Computed values

a (110)-oriented Co3Al2Si surface [P4/mmm] (3.9 Å film) was studied in DFT-r2SCAN, where its electronic DOS in a window of about ±0.2 eV centered on the Fermi energy equals 0.428 states/eV per atom and its maximum local spin moment equals 1.611 μ_B.
Within DFT-HSE06, a (010)-oriented slab of NbW2Mo (about 9 Å thick (on the ordered crystal's own axes), with V for the outermost Mo) is found to have a calculated Eg of 0.00 eV.
Within DFT-HSE06, Sc3Zr [P63/mmc] (remark: doubtful: it includes the strain energy of another functional's geometry) is found to have a heat of formation of 0.00 eV/atom.
Within DFT-r2SCAN, the point defect V_Hf^{×} in Mg3HfPd4 [P4/mmm] (32-atom cell) is found to have a mean outward displacement of first-shell atoms from the defect site of 0.011 Å and a max. displacement of host atoms of 0.119 Å.
The point defect Ti_Nb^{×} in TiNbMo6 [Amm2] (32-atom cell) was studied in r2SCAN+SOC, where its electronic DOS in a window of about ±0.4 eV centered on the Fermi energy equals 0.664 states/eV per atom.
Within DFT-r2SCAN, ordered Sn0.25Si0.75 [Imm2] is found to have a mean atomic volume of 23.4 A^3/atom.
Within r2SCAN+rVV10, a sheet of MnTeMoO6 is found to have an electron affinity of 4.79 eV.
Within r2SCAN+rVV10, the (100) surface of AuAsTe [C2/m] (17.7 Å film) is found to have an E_vac − EF of 4.78 eV.
Within DFT-r2SCAN, TaRu2Ge [I4/mmm] is found to have a heat of formation of -0.40 eV/atom.
Within DD-r2SCANH+SOC, the point defect V_Se^{×} in CsAuCdSe2 [C2/m] (30-atom cell) is found to have a calculated largest spacing between adjacent energy levels near the Fermi level of 3.160 eV and a calculated energy of the lowest unoccupied state relative to the highest occupied state of 3.160 eV.
Within BEEF-vdW, a (100)-oriented NbCuAl surface [I4mm] (8.6 Å film) is found to have an E_vac − EF of 4.12 eV.
Within DFT-PBEsol, the (110) surface of MgLa2Zn [Fm-3m] (5.4 Å film) is found to have an E_vac − EF of 3.17 eV.
A neutral Si vacancy (site 5 of 7) in Ge2Si7C [R3m] (30-atom cell, from the pure elements) was studied in DFT-r2SCAN, where its energy of formation equals 1.34 eV.
Within PBEsol+SOC, CsVMo2O8 [P-3m1] is found to have a magnetic moment of 0.17 Bohr magnetons per atom.
Within rVV10, the point defect Ga_Sn in SnPtS2Te2 [P3m1] (11.1% Ga) (remark: doubtful: it relaxed to a cell whose proportions differ from the given one's by over 8%) is found to have an electronic DOS in a window of about ±0.4 eV centered on the Fermi energy of 0.380 states/eV per atom.
a (10-10)-oriented Ta4W2Mo3 surface [P-3m1] (7.8 Å film) was studied in DFT-HSE06 (remark: doubtful: it includes the strain energy of another functional's geometry), where its γ_surf equals 3.50 J/m².